At the HSE06@PBE level, SnSi3O8 (P-4m2) shows a theoretical band gap Eg of 5.54 eV.